Computed values

[DFT (r2SCAN)] RbLiCuPO₄ [P3₂]: E_ST(h⁺) = 1.81 eV, self-trapped hole level depth = 3.26 eV
[r²SCAN+rVV10] cesium bismuth telluride CsBiTe₂ [P-3m1]: incompressibility = 29 GPa
[hybrid DFT (HSE06)] thorium tantalum nitride ThTaN₃ [Pm-3m]: cell volume per atom = 13.1 A^3/atom
[HSE06+D3] ScAlTeS2 [P-3m1]: magnetic moment = 0.00 Bohr magnetons per atom
[r²SCAN+U] copper chromium iridium oxide Cu₃Cr₂IrO₆ [C2/m]: incompressibility = 177 GPa
[hybrid DFT (HSE06)] Sr2NF [R-3m]: calculated min. direct gap = 2.77 eV, calculated energy gap including spin-orbit interaction = 2.65 eV
[the study of a defect in DD-RSH-CAM (with r²SCAN+rVV10's lattice and size correction)] Al2Ge5O13 [P-1], interstitial H: interstitial H donor level below the CBM (DD-RSH-CAM) = 0.16 eV, defect acceptor level above the VBM (DD-RSH-CAM) = 6.31 eV, DD-RSH-CAM energy separation between the deepest defect level and the nearer of the VBM and CBM = 0.16 eV, DD-RSH-CAM defect formation energy of the +1 hydrogen interstitial at the valence band edge (relative to gaseous H₂) = -3.55 eV
[r²SCAN+rVV10] InSbTe₃ [Pnma]: cell volume per atom = 33.4 A^3/atom